Calculated properties

Crystal & System & Method & Remark & log10(R_Mo(110)/R_SiO$_{2}$) for uptake at 250 °C & log10(R_Mo(110)/R_SiO$_{2}$) for uptake at 550 °C \\
\hline
bare Mo(110) surface relative to amorphous SiO$_{2}$ with 4.1 OH nm⁻² & initial uptake of MoCl5 after the inhibitor aniline (100 Pa; a full layer wherever it stays), precursor at 10 Pa & transition-state theory on optB88-vdW//r²SCAN+rVV10 (no better than guessing on published processes) & r2SCAN+rVV10 missed its lab check on sticking probabilities; first steps on ideal surfaces, not a film's selectivity; one patch of a glass that a learned potential made; the slab has a lower form; this approach missed its lab check on selectivity; uptake on SiO2 may be too low & 0.0 & -1.0 \\